DFT results

We ran PBEsol on Ti2PtNiSi2 (R3m, no. 160) and found that its lowest optical phonon at the zone centre (negative if imaginary) is 125.5 cm⁻¹, its onset of strong absorption (10 per μm) is 1.475 eV, its reflectance at 589 nm is 57.88 %, its refractive index at 589 nm is 5.503, its extinction coefficient at 589 nm is 3.157 and its refractive index at 193 nm is 1.742.
We ran HLE17 on wurtz-kesterite Ag2ZnSiS4 and found that its calculated band gap is 2.84 eV. As measured, it has an optical gap of 3.28 eV.
We ran r²SCAN on Na2SiS3 (C2/m, no. 12) and found that its volume is 22.4 Å³ per atom.
We ran r²SCAN on TaOsAgO6 (P312, no. 149) (-2% biaxial strain in the (0001) plane) and found that its magnetic moment is 0.22 μB per atom.
When K2I3BrF2 (I4mm, no. 107) is calculated with PBEsol, the hole mass (harmonic mean over directions) is 1.020 m_e, the elastic constant C11 is 15.95 GPa, the elastic constant C12 is 15.83 GPa, the elastic constant C13 is 5.64 GPa and the elastic constant C33 is 75.81 GPa.
We ran BEEF-vdW on KAl2TaO6 (R-3, no. 148) and found that its formation energy is -2.65 eV per atom.
We ran B3LYP on ordered Ga0.5Al0.5P0.25Sb0.75 (P1, no. 1) (P1 order with 42% unlike pairs) and found that its calculated band gap is 1.44 eV.
When TiCo7 (Fm-3m) is calculated with TPSS (remark: doubtful), the density of states within about 0.2 eV of the Fermi level is 1.080 states/eV per atom, the spin polarisation near the Fermi level is -59.30 % and the largest spin moment on one atom is 1.828 μB.